Simulation summary

FeLiF4 (space group I-4) | HISS | total magnetic moment per atom 0.83 Bohr magnetons per atom
Al4PAs3 (space group I-42m) | GFN1-xTB (tight binding) | elastic stiffness coefficient c44 41.78 GPa | ν (Hill average) 0.304 | Vickers hardness predicted by an empirical model 4.636 GPa | aggregate compressional wave velocity VP 5.585 km/s | transverse sound velocity vt of the polycrystalline aggregate 2.961 km/s | elastic Debye temperature θD 354.0 K
CdRuMg2 (space group Imm2) | GGA-PBEsol | ν (Hill average) 0.318 | aggregate compressional wave velocity VP 4.630 km/s | transverse sound velocity vt of the polycrystalline aggregate 2.392 km/s | elastic Debye temperature θD 310.5 K
BiAgCaSr (space group F-43m) | DFT-LDA | lowest zone-center optical phonon frequency (negative if imaginary) 58.08 cm-1